Calculated properties

1. natrite (Na2CO3), B atom occupying a C lattice site (BC), 25% B: r2SCAN net spin magnetic moment per cell 1 μ_B, largest on-site spin moment 0.235 μ_B
2. monoclinic Al2Ga2SiO8 in C2/m, Ge atom occupying a Ga lattice site (GeGa), 1 in 4: PBE energy of substitution 2.7 eV